Computed values

Formula  Space group  Case  Theory  Remark  Result  measured
GaBCO  -  2D sheet  GGA-PBE  without LO-TO splitting  highest optical phonon frequency at Γ 978 1/cm  -
HfSiC2  #186  -  HSE06@PBE  -  calculated minimum direct band gap 1.895 eV  -
NaVO2  C2/m  -  MACE-MPA-0 (machine-learned potential)  -  volume 11.2 Å³ per atom  -
CdSiAsCl  #156  -  rev-vdW-DF2  -  cell length a 4.166 Å; unit-cell parameter c 13.66 Å; crystallographic density D_x 4.058 g/cm3; average nearest-neighbor distance ⟨d_NN⟩ 2.535 Å  -
ordered PtS0.5Se1.5  -  2D sheet  GFN1-xTB (tight binding)  -  calculated band gap 1.06 eV  -
AgLiP2Se6  #5  -  GGA-PBEsol  -  hole effective mass (harmonic mean over directions) 0.419 mₑ  -
ZnGeN2  #156  under biaxial strain of +2.25% in the (0001) plane  GGA-PBEsol  -  softest optical mode frequency at q = 0 (negative if unstable) 120.5 1/cm  -
In6Se5S  -  sheet, +2% uniaxial strain along a shortest lattice vector  r²SCAN  -  average electron effective mass 0.20 mₑ  -
BC8 Si  -  -  EDIP (force field)  -  VRH shear modulus G 14.01 GPa; aggregate Young's modulus Y (VRH) 40.47 GPa; elastic tensor component C11 135.4 GPa; elastic tensor component C12 114.7 GPa; elastic tensor component C44 17.16 GPa; Hill-averaged Poisson ratio 0.445  Si (Fd-3m): shear modulus = 68.9 GPa, Poisson's ratio = 0.223 (isotropic aggregate from single-crystal elastic data); Si (diamond, Fd-3m): Young's modulus = 169 GPa (298 K, in the (111) plane)
ZnNaP  #129  +3% [001] uniaxial strain  PBE+D3  -  calculated band gap 0.94 eV  -
NbTiO4  #113  -  GGA-PBE  -  net magnetic moment μ 0.09 Bohr magnetons per atom  -
Ga3Ag  #65  -  r²SCAN  -  calculated band gap 0.00 eV  -